Relaxed structures from a DFT study of these cases:
- atomic B on the Co/Si-terminated CoSi2(110) surface; 1.2 B atoms/nm²
- subsurface interstitial B under the Co/Si-terminated CoSi2(110) surface; 1.2 B atoms/nm²
- inward diffusion of B at the Co/Si-terminated CoSi2(110) surface; 1.2 B atoms/nm²
- outward diffusion of B at the Co/Si-terminated CoSi2(110) surface; 1.2 B atoms/nm²
- the transition state for diffusion of B into the Co/Si-terminated CoSi2(110) surface; 1.2 B atoms/nm²

They can include metastable forms, forms that only their symmetry keeps from distorting, and reference structures, such as a clean host or a free molecule. Many lattices were held, and may come from another functional. Learned potentials proposed many of the starting structures, and made any amorphous part.

A slab (1 B, 24 Co and 48 Si atoms), relaxed in rev-vdW-DF2 with the first 24 atoms held:
73
Lattice="9.2596 0 0 -3.0865 8.73 0 0 0 23" pbc="T T F"
Si 0.772 1.091 5.5
Co 3.086 1.091 5.5
Si 5.401 1.091 5.5
Co 0 3.274 5.5
Si 2.315 3.274 5.5
Si 6.945 3.274 5.5
Si -0.772 5.456 5.5
Si 3.858 5.456 5.5
Co 6.173 5.456 5.5
Si 0.772 7.639 5.5
Co 3.086 7.639 5.5
Si 5.402 7.639 5.5
Co 0 0 7.39
Si 2.315 0 7.39
Si 6.945 0 7.39
Si -0.772 2.183 7.39
Si 3.858 2.183 7.39
Co 6.173 2.183 7.39
Si 0.772 4.365 7.39
Co 3.087 4.365 7.39
Si 5.401 4.365 7.39
Si -2.315 6.548 7.39
Co 0 6.548 7.39
Si 2.315 6.548 7.39
Si 0.802 1.069 9.267
Co 3.128 1.106 9.294
Si 5.443 1.126 9.35
Si 6.933 3.25 9.326
Co 0.003 3.265 9.274
Si 2.306 3.276 9.276
Co 6.159 5.428 9.268
Si -0.773 5.451 9.275
Si 3.826 5.457 9.288
Si 0.761 7.63 9.293
Co 3.082 7.65 9.3
Si 5.403 7.635 9.273
Si -0.713 2.128 11.09
Si 5.343 4.385 11.143
Si -2.31 6.563 11.1
Si 2.315 0.004 11.158
Si 3.889 2.203 11.179
Si 0.712 4.351 11.211
Co 3.032 4.352 11.187
Co -0.016 6.535 11.183
Si 2.287 6.554 11.191
Co -3.081 8.714 11.167
Si 3.834 8.681 11.207
Co 6.286 2.185 11.395
Co 5.996 5.704 12.948
Co 3.032 1.144 13.004
Co -0.254 3.209 13.037
Si 0.743 1.08 13.138
Si 5.293 1.053 13.134
Si 2.181 3.294 13.104
Si 6.688 3.722 13.144
Si -0.864 5.532 13.099
Si 3.739 5.452 13.119
Co 2.971 7.619 13.131
Si 0.655 7.663 13.11
Si 5.346 7.814 13.156
B 7.402 1.913 13.267
Si 7.028 0.141 14.878
Co 6.2 2.306 14.859
Co 2.933 4.377 14.946
Si 2.094 6.492 14.898
Si 2.397 0.171 15.017
Si 3.826 2.228 14.959
Si 0.598 4.368 14.97
Si 6.743 6.486 14.984
Co -0.189 6.618 14.979
Co 0.115 0.018 15.087
Si 5.27 4.504 15.066
Si -0.66 2.219 15.188
